First-principles data

Within mBEEF, a (110)-oriented Ca4PdAg surface (P4/mcc, #124) (10.4 Å thin film) is found to have an E_vac − E_F of 2.89 eV.
a (11-20)-oriented La2PtAl surface (R3m, #160) (6.8 Å thin film) was studied in r2SCAN+rVV10, where its E_vac − E_F equals 3.32 eV.
Pu2TaRh9 (P-3m1, #164) was studied in PBEsol+D3(BJ) (remark: doubtful: a missing or small moment may come from starting with too little spin, or none), where its near-Fermi-level density of states (DOS, window half-width ≈ 0.4 eV) equals 2.541 states/eV per atom and its enthalpy of mixing ΔH_mix from the Pm-3m end members PuRh3 and TaRh3 equals 17.04 meV per atom.
Within HSE06, a neutral C interstitial in La4Pt (I4/m) (25-atom cell, from the pure elements) (remark: doubtful: it includes the strain energy of another functional's geometry) is found to have a ΔE_f of -0.02 eV.